Calculations on Ag1 Au1 In2 Ni1 [P3m1] with MACE-MPA-0 (machine-learned potential) yield an enthalpy of formation of -0.06 eV per atom.
Calculations on a neutral V_As center in Ag2 As1 Mg1 S4 [I-4] (32-atom supercell, referenced to the pure elements) with r2SCAN yield an E_f of 1.58 eV.
With PET-OMat-S (machine-learned potential), we obtain for B4 Ni1 [R-3m] a volume of 7.3 Å³/atom.
Calculations on Al3 Rh1 Sc2 Si2 Y1 [Amm2] with WC yield a density of states within about 0.4 eV of the Fermi energy of 0.348 states/eV per atom.
Calculations on a neutral Ta_Pt center (site 2 of 3) in Pt5 Rh6 Ta1 [Cmmm] (simulation box of 36 atoms) with PBEsol yield a density of states within about 0.4 eV of the Fermi energy of 1.051 states/eV per atom.
Calculations on Fe2AgS3 [Cmce] with PBEsol+DMFT yield a largest long-lived d-shell local moment in the paramagnetic state of 0.746 Bohr magnetons and a largest instantaneous d-electron local moment of 1.997 Bohr magnetons.
Calculations on a (11-20)-oriented surface of C2 Mn1 Y1 [P63/mmc] (t_film = 5.0 Å) with HSE06 (remark: doubtful: the result may have an error that comes from the set-up or the analysis) yield a largest on-site spin moment of 2.944 Bohr magnetons.
Calculations on a (001)-oriented surface of Mn2 Ni4 Zn3 [C2/m] (t_film = 7.4 Å) with PBEsol yield a density of states within about 0.2 eV of the Fermi energy of 0.664 states/eV per atom, a spin polarisation of the electronic states near the Fermi level of -20.06 % and a largest on-site spin moment of 3.099 Bohr magnetons.
With PBEsol, we obtain for Co3 Mo1 Ru4 [Cmm2] an a of 5.268 angstrom, a unit-cell parameter b of 8.244 angstrom and a c of 4.574 angstrom.
With optB88-vdW, we obtain for Ge7 Rh5 [I4mm] a density of states within about 0.4 eV of the Fermi energy of 0.417 states/eV per atom.
With optB88-vdW, we obtain for an As_S center (next to 2 Sn and 1 Ta) in S4 Se4 Sn3 Ta1 [P2/m] (on 1 of 8 sublattice sites) an energy of substitution of 1.58 eV.
With r2SCAN, we obtain for the (010) surface of FeCr2S4 [C2/m] (4.7 Å film) (remark: doubtful: the reference from which the result counts may be unsound) a γ_surf of 0.21 J/m2.
With HSE06, we obtain for Al5 As7 In2 [R3m] a computed maximum gap around the Fermi energy of 1.733 eV and a computed energy separation between the highest filled and lowest empty states of 1.733 eV.
Calculations on Hf6 N8 Nb1 Zr1 [C2] with r2SCAN yield a volume of 11.5 Å³/atom.
Calculations on Al3 Ga1 Ge2 Mg2 N8 [Cm] with r2SCAN yield a ρ of 4.209 g/cm³, an average nearest-neighbor distance of 1.867 angstrom, an a of 10.98 angstrom, a unit-cell parameter b of 6.309 angstrom, a c of 6.370 angstrom and a conventional unit-cell parameter β of 125.3 °.
With HSE06, we obtain for a (001)-oriented surface of Co1 Nb1 Si1 [P4/nmm] (t_film = 12.3 Å) a computed band gap of 0.00 eV.
With TM, we obtain for an As_Ge center in Ge1 O5 Y2 [C2/c] (on 1 of 4 sublattice sites) a total magnetic moment per cell of 1 Bohr magnetons and a largest on-site spin moment of 0.206 Bohr magnetons.
Calculations on the (100) surface of MnNi2Zn [I4/mmm] (5.6 Å film) with HSE06 (remark: doubtful: the cells may be in different spin or electronic states, so their differences needn't come from the stated change) yield a density of states within about 0.2 eV of the Fermi energy of 0.200 states/eV per atom and a spin polarisation of the electronic states near the Fermi level of 14.62 %.
Calculations on a (100)-oriented surface of Co2 Dy1 Si2 [I4/mmm] (t_film = 3.8 Å) with SevenNet-l3i5 (machine-learned potential) yield a γ_surf of 1.88 J/m2.
Calculations on a neutral V_Y center (next to 5 Al, 6 Y and 4 Zn) in Al3 Y3 Zn2 [Cmcm] (48-atom supercell, referenced to the pure elements) with PET-OMat-S (machine-learned potential) yield an E_f of 2.48 eV.
Calculations on Al3 Fe4 Hf4 In1 Ir2 Rh2 [Fmm2] with r2SCAN yield a volume of 14.8 Å³/atom.
Calculations on I substituting for Te (site 1 of 3) in WMoSTe3 [Cm] (1 in 12) with r2SCAN+rVV10 yield an a of 6.955 angstrom, a unit-cell parameter b of 27.73 angstrom, a c of 3.456 angstrom, an average distance from the impurity site to the 3 nearest atoms of 2.783 angstrom and a relative change in mean atomic volume of 0.883 %.
With HSE06, we obtain for an In_Al center (7-fold site) in Al7 La3 Mg2 [R-3m] (on 1 of 28 sublattice sites) an energy of substitution of 0.02 eV.
With r2SCAN, we obtain for Ni3 Pt2 Sn4 [P3m1] an enthalpy of formation of -0.35 eV per atom.
With WC, we obtain for the (10-10) surface of Mg3PdAl3Ge2 [P-62m] (5.8 Å film) a work function of 4.17 eV.
Calculations on a (110)-oriented surface of Cu1 In1 Sn1 [F-43m] (t_film = 4.5 Å) with GAM (remark: doubtful) yield a work function of 4.04 eV.
Calculations on an Au_Pd center in Al2 Pd1 [Pnma] (on 1 of 8 sublattice sites) with LDA yield a density of states within about 0.4 eV of the Fermi energy of 0.246 states/eV per atom.
With r2SCAN, we obtain for Sc substituting for Ga in zinc-blende GaP [F-43m] (1 in 16) an a of 5.485 angstrom, an average distance from the impurity site to the 4 nearest atoms of 2.521 angstrom and a relative change in mean atomic volume of 1.841 %.
With HSE06+D3(BJ), we obtain for a sheet of Hf5SSe9 [Cm] (2 layers) a computed band gap of 1.30 eV.
Calculations on an Y_Cr center in alpha-TiCr2 (on 1 of 16 sublattice sites) with r2SCAN yield an energy of substitution of 3.70 eV.
Calculations on Cu3 O4 Ti1 [P2/m] with HSE06 yield a computed maximum gap around the Fermi energy of 1.902 eV, a computed energy separation between the highest filled and lowest empty states of 1.902 eV and a largest on-site spin moment of 0.749 Bohr magnetons. As measured, Cu3 O4 Ti1 (phase not stated) has an optical gap of 2.15 eV (powder, Tauc plot with exponent 1/2, UV-Vis DRS Tauc plot).
With rev-vdW-DF2, we obtain for La1 Lu1 Si8 Y6 [Cm] (remark: doubtful: it includes the strain energy of another functional's geometry) a mixing enthalpy with respect to Cm LaY3Si4 and Cm Y3LuSi4 of -3.196 meV per atom.